DFT results

HSE06 run on zinc-blende GaAs in F-43m, No. 216, Pd incorporated on the Ga sublattice (Pd_{Ga}), charge -1, spin 1, about C3v symmetry, nucleus: As with 4 Ga at 2.45 to 2.47 Å, 6.18 Å from the atom with the most spin, mean of 6 alike (remark: the ground state is unsure; sensitive to the k-mesh; the isotropic part lacks core polarization; in a test radical the isotropic part was over 25% off the all-electron value) finished: ⁷⁵As A-tensor principal value closest to zero = 14.5 MHz, ⁷⁵As hyperfine principal component A2 (ordered by magnitude) = 15.0 MHz, ⁷⁵As principal hyperfine coupling constant of largest magnitude = 32.3 MHz